KBeB2N3 (R-3c); DFT-r2SCAN; calculated smallest valence-to-conduction band separation at the same k-point: 1.75 eV
CdCl2-type NiCl2; r²SCAN+U+rVV10; magnetic moment: 0.00 μ_B/atom